Computed values

crystal & theory & remark & thermochemical onset at 0 K [eV] \\
\hline
the gas-phase dissociative ionization e⁻ + SnFCl3 → SnCl3 + F⁺ + 2 e⁻ & CCSD(T)//ωB97X-D3(BJ) & not checked against measurements & 22.03 \\
dissociative electron attachment to gas-phase RhOF yielding RhF⁻ + O & CCSD(T)//ωB97X-D3(BJ) & not checked against measurements; some of this molecule's thresholds have a large triples correction; a ground state's spin is unsure & 2.95 \\